{"compound": "Ga in place of one Ta atom 0.6 Å below the N-terminated ε-TaN(10-11) surface", "system": "Ga relaxes off the site", "method": "r2SCAN+rVV10 on rescaled rev-vdW-DF2 geometries", "remark": "the same calculation in rev-vdW-DF2 missed its lab check on pure metals", "substitution energy (Ga taken from gaseous GaH3 minus 3/2 H2, Ta returned to solid Ta) [eV]": -0.12, "segregation energy (from the like site 3.7 Å deep, negative if this site is favored) [eV]": -3.01}